We ran HSEsol on Ba2CoPtN in P4/mmm (remark: not the ground state; doubtful) and found that its C$_{33}$ is 270.8 GPa, its C$_{44}$ is 14.20 GPa, its Poisson's ratio (Voigt–Reuss–Hill average) is 0.326, its isotropic aggregate V$_P$ is 3.802 km s⁻¹, its S-wave velocity of the polycrystalline material is 1.930 km s⁻¹ and its Debye characteristic temperature from elastic data is 230.8 K.
We ran DFT-r2SCAN on tetragonal In$_4$Ti$_2$Ca in I4/mmm and found that its C$_{33}$ is 121.8 GPa, its C$_{44}$ is 47.08 GPa, its Poisson's ratio (Voigt–Reuss–Hill average) is 0.255, its isotropic aggregate V$_P$ is 4.569 km s⁻¹, its S-wave velocity of the polycrystalline material is 2.620 km s⁻¹ and its Debye characteristic temperature from elastic data is 308.6 K.